Simulation summary

According to HSE12, Ge₂Ru₃V [P4/mmm] has a theoretical band gap of 0.00 eV.
According to PBEsol, a (101)-oriented surface of GeSY [P4/nmm] (slab thickness = 17.2 Å) (remark: doubtful) has a density of states within about 0.2 eV of the Fermi level of 0.256 states/eV per atom.
According to PBEsol, a (001)-oriented surface of FH₃K₂Mg [Immm] (slab thickness = 13.3 Å) has an electron affinity of 0.61 eV.
At the PET-MAD-S 1.6 (machine-learned potential) level, the (11-20) surface of La2Cu2GeSn [P-6m2] (4.4 Å film) shows a surface energy of 1.21 J/m².
At the HSE06 level, a (0001)-oriented surface of Al₂Ga₂Rh₃ [R-3m] (slab thickness = 6.7 Å) (remark: doubtful: it includes the strain energy of another functional's geometry) shows a surface energy of 1.30 J/m².
According to N12, a (111)-oriented surface of Al₂CY₆ [Fm-3m] (slab thickness = 22.1 Å) (remark: doubtful: it includes the strain energy of another functional's geometry) has a surface energy of 1.21 J/m².
At the TM level, a (11-20)-oriented surface of Na₂O₂Sr [P-3m1] (slab thickness = 9.4 Å) shows an electron affinity of 1.90 eV.
According to r2SCAN+SOC, Cl at the S position in Ag₂CuS₄Sb [I-42m] (1/16 substitution) (remark: doubtful: it includes the strain energy of another functional's geometry) has a substitution energy of -0.74 eV.
According to LDA, Cr at the Ta position in 1T-S₂Ta (11.1% Cr doping) has a density of states within about 0.4 eV of the Fermi level of 0.452 states/eV per atom, a spin polarisation near the Fermi level of -6.32 %, a net spin moment of the cell of 2.071 μB and a largest spin moment on one atom of 2.067 μB.
According to PBEsol, a (010) film of Pd8AgZn2 (about 10 Å thick (on the ordered crystal's own axes), with Au for the outermost Pd) has a mean distance to the nearest neighbour of 2.591 Å, a height between the outermost atoms of 9.467 Å and a distance from a replaced site to the nearest atom of the rest of the film of 2.545 Å.
According to PBEsol, Lu₂O₅Zr [Cmcm] has a transverse speed of sound in a polycrystal of 2.746 km/s and an elastic Debye temperature of 374.3 K.
At the SOGGA level, a (001)-oriented surface of GaPdY [Pnma] (slab thickness = 15.0 Å) shows a work function of 3.14 eV.